When RuO4 adsorbed on a full inhibitor layer of 2,2,6,6-tetramethyl-3,5-heptanedione (enol) (bound by Hthd → C11H19O2* + ½ H2; 1.9 per nm²), less one molecule per cell, on clean (0001) surface of ruthenium (1.57 nm² slab cell, gas phase at 10 Pa) is calculated with transition-state theory on optB88-vdW//r2SCAN+rVV10 (remark: not checked against measurements; the adsorbed precursor has a lower state, perhaps behind a barrier; with estimated vibrations), the log10 θ_eq of the intact molecule at 250 °C, neglecting reactions is 0.0. When RuO4 adsorbed on a full inhibitor layer of ethanol (bound by EtOH → C2H5O* + ½ H2; 4.7 per nm²) on clean (111) surface of copper (1.48 nm² slab cell, gas phase at 10 Pa) is calculated with transition-state theory on r2SCAN+rVV10 (remark: not checked against measurements; the inhibitors move aside, over an unknown barrier; with estimated vibrations), the log10 θ_eq of the intact molecule at 250 °C, neglecting reactions is 0.0. We ran transition-state theory on rev-vdW-DF2//r2SCAN+rVV10 on (cyclopentadienyl)tris(dimethylamido)hafnium adsorbed on a full inhibitor layer of 1,2,4-triazole (bound by triazole → C2H3N3*; 2.7 per nm²) on clean (110) surface of tungsten (1.48 nm² slab cell, gas phase at 10 Pa) (remark: not checked against measurements; with estimated vibrations) and found that its log10 θ_eq of the intact molecule at 250 °C, neglecting reactions is -5.7. When tetrakis(dimethylamido)molybdenum adsorbed on a full inhibitor layer of bis(dimethylamino)dimethylsilane (bound by SiMe2(NMe2)2 + H* → SiC4H12N* + C2H7N; 1.8 per nm²), less one molecule per cell, on amorphous Al2O3 with 7.2 OH/nm² (1.11 nm² slab cell, gas phase at 10 Pa) is calculated with transition-state theory on HSE06-D3(BJ)//r2SCAN+rVV10 (remark: not checked against measurements; its electronic state is in doubt; one patch of a glass that a learned potential made; the slab has a lower form; with estimated vibrations), the log10 θ_eq of the intact molecule at 250 °C, neglecting reactions is -6.1. When MoO2Br2 adsorbed on a full inhibitor layer of acetylacetone (enol) (bound by Hacac + NH2* → C5H7O2* + NH3; 3.4 per nm²) on a-Si3N4 with an areal density of 4.3 per nm² for NH2 and 4.3 per nm² for NH (1.16 nm² slab cell, gas phase at 10 Pa) is calculated with transition-state theory on rev-vdW-DF2//r2SCAN+rVV10 (remark: not checked against measurements; one patch of a glass that a learned potential made; the slab has a lower form; with estimated vibrations), the log10 θ_eq of the intact molecule at 400 °C, neglecting reactions is -7.3. When triethylaluminium adsorbed on a full inhibitor layer of (dimethylamino)trimethylsilane (bound by SiMe3(NMe2) + H* → SiC3H9* + C2H7N; 0.7 per nm²) on SiOCH model surface of methylated a-SiO2 (2.8 Si-CH3/nm², 1.4 OH/nm²) (1.45 nm² slab cell, gas phase at 10 Pa) is calculated with transition-state theory on rev-vdW-DF2//r2SCAN+rVV10 (remark: not checked against measurements; one patch of a glass that a learned potential made; the slab may have a lower form; with estimated vibrations), the log10 θ_eq of the intact molecule at 250 °C, neglecting reactions is -9.2. We ran transition-state theory on ωB97M-V//r2SCAN+rVV10 on 1,2-ethanedithiol adsorbed on amorphous HfO2 with 6.7 OH/nm² (1.19 nm² slab cell, gas phase at 10 Pa) (remark: not checked against measurements; one patch of a glass that a learned potential made) and found that its log10 θ_eq of the intact molecule at 250 °C, neglecting reactions is -2.4. When tetrakis(dimethylamido)zirconium adsorbed on a full inhibitor layer of acetylacetone (enol) (bound by Hacac → C5H7O2* + ½ H2; 3.4 per nm²), less one molecule per cell, on bare TiN(100) (1.78 nm² cell, gas at 10 Pa) is calculated with transition-state theory on r2SCAN+rVV10 (remark: not checked against measurements; with estimated vibrations), the log10 θ_eq of the intact molecule at 250 °C, neglecting reactions is -8.4. When HfCl4 adsorbed on a full inhibitor layer of aniline (bound by aniline → C6H6N* + H*; 2.7 per nm²), less one molecule per cell, on clean NiSi(010) facet (space group No. 62 in the Pnma setting, shortest lattice vector b) (1.13 nm² slab cell, gas phase at 10 Pa) is calculated with transition-state theory on r2SCAN+rVV10 (remark: not checked against measurements; the slab has a lower form; with estimated vibrations), the log10 θ_eq of the intact molecule at 250 °C, neglecting reactions is -1.3. When HfCl4 adsorbed on a full inhibitor layer of pyridine (bound by pyridine → C5H4N* + H*; 3.8 per nm²), less one molecule per cell, on bare C54-phase TiSi2(001) (1.57 nm² slab cell, gas phase at 10 Pa) is calculated with transition-state theory on optB88-vdW//r2SCAN+rVV10 (remark: not checked against measurements; the slab has a lower form; with estimated vibrations), the log10 θ_eq of the intact molecule at 250 °C, neglecting reactions is -4.7. When triethylaluminium adsorbed on a full inhibitor layer of butanethiol (bound by BuSH → C4H9S* + ½ H2; 5.9 per nm²), less one molecule per cell, on clean (110) surface of molybdenum (1.54 nm² slab cell, gas phase at 10 Pa) is calculated with transition-state theory on optB88-vdW//r2SCAN+rVV10 (remark: not checked against measurements; with estimated vibrations), the log10 θ_eq of the intact molecule at 250 °C, neglecting reactions is -6.7. We ran transition-state theory on optB88-vdW//r2SCAN+rVV10 on SiCl4 adsorbed on p(2×2) asymmetric-dimer structure of clean Ge(100) (1.28 nm² slab cell, gas phase at 10 Pa) (remark: not checked against measurements) and found that its log10 θ_eq of the intact molecule at 250 °C, neglecting reactions is -7.4.